crystal  space group  theory  result
Ac(HF)(BF4)2F  P21/m  DFT-r2SCAN  bulk over shear modulus 2.26; longitudinal sound speed 3.59 km/s; transverse sound speed 1.90 km/s; mean sound speed 2.12 km/s; Debye temperature 265 K; minimum lattice thermal conductivity 0.72 W/(m K)
BaN3Br  P2_1/m, no. 11  DFT-r2SCAN  quadrupole coupling size (Br) 32.1 MHz; highest NQR line (Br) 16.7 MHz
Sr3GeO5  P4/ncc  DFT-r2SCAN  hydrostatic bulk modulus 46.9 GPa
InCuSb2S5  Cmc2_1, no. 36  DFT-HSE06  calculated least direct gap 1.41 eV; calculated band gap with spin-orbit coupling 1.38 eV; calculated least direct gap with spin-orbit coupling 1.38 eV